α-quartz (SiO2) (0001) with 9.7 geminal silanols per nm² and 2.8 per nm² of added HF, one impact of a neutral 25 eV Ar atom, incident along the normal, aimed at a point 0.1 Å from the highest Si atom, on a line that passes 1.57 Å from H 1.6 Å above the top and 1.78 Å from O 1.6 Å above the top, slab at 0 K; r²SCAN molecular dynamics (remark: one trajectory, not a mean); greatest depth of the Ar (below the host's highest atom, negative above it): -0.09 Å; closest approach of the projectile to any H atom: 1.94 Å; closest approach of the projectile to any O atom: 1.81 Å; closest approach of the projectile to any Si atom: 1.77 Å